Simulation summary

According to DFT (r2SCAN), the (011) surface of TaMn2Fe6 (space group Imm2) has a γ_surf of 2.23 J m⁻².